DFT-HSE06 gives the Nb_Zr defect in ZrSnF6 (P2/c) a (+1/0) donor level above the valence band of 2.29 eV, a donor ionization energy (+1/0) of 2.74 eV, an acceptor ionization energy (0/-1) of 3.76 eV and a (0/-1) acceptor level below the conduction band of 1.27 eV.
DFT-HSE06 predicts that a random solid solution of Ca3Ge0.381Sn0.619O (Pm-3m) has a calculated energy band gap of 0.41 eV.
DFT-r2SCAN predicts that a (110)-oriented surface of Zr8Co2IrCu (C222) (top layer Zr, then Zr2CoIr and, on the other side, top layer Zr, then Zr2CoCu) has an avg. surface energy γ_s of 1.92 J/m^2 and a mean direction-averaged surface stress (tensile positive) of 1.5 N/m.
DFT-r2SCAN predicts that a (10-10)-oriented surface of Mn3Fe2Si3 (P63/mcm) (top layer Si, then Fe) has a direction-averaged surface stress (tensile positive) of 2.0 N/m.
DFT-r2SCAN predicts that electron self-trapping in TiGe2O6 (C2/c) has a trapping energy E_trap of 0.65 eV, an energy level below the conduction band minimum of 1.58 eV, a lattice deformation energy of 0.93 eV and a hopping energy barrier E_hop of 0.19 eV.
DFT-HSE06 predicts that a (10-1)-oriented surface of Sr5CaSe6 (C2/m) (top layer Sr5CaSe6, then Sr5CaSe6, from the bulk band edges) has a CBM depth below vacuum of 2.02 eV.
r2SCAN with HSE06 band edges gives the Va_Cd defect in brannerite-type CdV2O6 (C2/m) (under the most favorable growth conditions for the defect) an E_f(q = +3, E_F = E_VBM) of -0.54 eV, an E_f(q = +2, E_F = E_VBM) of 0.22 eV, an E_f(q = +1, E_F = E_VBM) of 2.45 eV and an E_f(q = -2, E_F = E_VBM) of 5.89 eV.
r2SCAN+U predicts that a (10-2)-oriented surface of K6Co2O7 (P21/c) (top layer O, then K) has a change in distance of the outermost O atoms from the slab midplane on relaxation of -0.01 angstrom.
r2SCAN with HSE06 band edges predicts that the Li_i defect in alpha-Li2O (under the most favorable growth conditions for the defect) has an E_f(q = +1, E_F = E_VBM) of -2.44 eV and an E_f(q = 0, E_F = E_VBM) of 4.08 eV.
r2SCAN+rVV10 gives a (001)-oriented surface of cotunnite (PbCl2) (Pnma) (top layer Cl, then Pb) a change in distance of the outermost Cl atoms from the slab midplane on relaxation of 0.04 angstrom.
r2SCAN with HSE06 band edges predicts that O vacancy in MgGa2O4 (P4122) (site 8d at 0.01 0.26 0.75) (remark: further charges may be stable) has a zero-phonon energy for hole capture at a centre of charge +1 of 2.81 eV, a lattice reorganization energy λ (h⁺ capture, initial q = +1) of 1.55 eV, an average phonon energy for hole capture in charge state +1 of 43 meV, a lower bound on the HR factor for hole capture at charge +1 of 35.7, a classical barrier ΔE_b for non-radiative hole capture in the +1 charge state of 0.26 eV and a free-to-bound emission peak (radiative hole capture, initial q = +1) of 1.27 eV.
DFT-HSE06 gives the Va_Sb defect in alpha-NaSbS2 (remark: further charges may be stable) a (+1/-3) transition level above the valence band of 0.53 eV and a (+1/-3) transition level below the conduction band of 1.05 eV.
DFT-r2SCAN predicts that B/Si site exchange in Sr3Si2B6O16 (P-1) (charge: 0) has a total energy change on exchanging the positions of two nearby atoms of 0.83 eV.
DFT-r2SCAN predicts that an isolated Y solute atom in Nb4CuSi (P4/mcc) (remark: it replaces Nb) has an E_sol at the solubility limit of 2.07 eV and a misfit volume ΔV of 8.4 Å³ per solute atom.
DFT-r2SCAN predicts that the (101) surface of SrNiSn3 (I4mm) (ending in Sr over Sn and Sn) has a workfunction of 2.32 eV.
DFT-HSE06 predicts that the N_O defect in benitoite-type KMgP3O9 (6k site at (0.43, 0.28, 0.25)) (remark: further charges may be stable) has an acceptor ionization energy (0/-1) of 2.34 eV and a (0/-1) acceptor level below the conduction band of 4.68 eV.
DFT-HSE06 predicts that a Be_Al-Zn_Al pair in wurtzite AlN (P63mc) has a pair binding energy for Be_Al^{0} + Zn_Al^{+1} ⇌ (Be_Al-Zn_Al)^{+1} (energy cost of separating the pair) of 0.17 eV, a pair binding energy for Be_Al^{0} + Zn_Al^{0} ⇌ (Be_Al-Zn_Al)^{0} (energy cost of separating the pair) of 0.16 eV, a pair binding energy for Be_Al^{0} + Zn_Al^{-1} ⇌ (Be_Al-Zn_Al)^{-1} (energy cost of separating the pair) of 0.21 eV and a pair binding energy for Be_Al^{-1} + Zn_Al^{-1} ⇌ (Be_Al-Zn_Al)^{-2} (energy cost of separating the pair) of -0.53 eV.
r2SCAN with HSE06 band edges gives the Sc_i defect in Sc2O2S (P63/mmc) a no. of unpaired e⁻ (charge +3) of 0.00, a no. of unpaired e⁻ (charge +1) of 2, a no. of unpaired e⁻ (charge 0) of 1 and a no. of unpaired e⁻ (charge -1) of 0.00.
DFT-r2SCAN gives the (110) surface of Sr3Ta2O8 (C2/c) (ending in SrO2 over O, from the bulk band edges) an IP of 4.87 eV.
r2SCAN+rVV10 with HSE06 band edges predicts that the Ge_Sb defect in Ba2AgSb (Fm-3m) (under the most favorable growth conditions for the defect) has a defect formation energy E^f for a mid-gap Fermi level of 0.32 eV.
DFT-r2SCAN gives a (100)-oriented surface of BaSr2TiO5 (Immm) (top layer BaSr2TiO5, then BaSr2TiO5) a filled surface-state level above E_v of 0.53 eV, an energy separation of unfilled surface states below the conduction-band bottom of 0.21 eV and a direction-averaged surface stress (tensile positive) of 1.0 N/m.
DFT-r2SCAN gives a (001)-oriented surface of Ho2CoIn8 (P4/mmm) (top layer HoIn, then 2 In) a workfunction of 3.49 eV.
DFT-r2SCAN predicts that the (010) surface of PdAu4In2 (Cmmm) (ending in half a plane of PdIn2 over 4 Au) has a change in distance of the outermost Pd atoms from the slab midplane on relaxation of -0.30 angstrom and a change in distance of the outermost In atoms from the slab midplane on relaxation of -0.10 angstrom.
DFT-r2SCAN gives the (112) surface of Ba2CuWO6 (I4/mmm) (ending in half a plane of O over O and Ba2CuWO2) a filled surface-state level above E_v of 0.43 eV, an energy separation of unfilled surface states below the conduction-band bottom of 0.46 eV and a direction-averaged surface stress (tensile positive) of 0.6 N/m.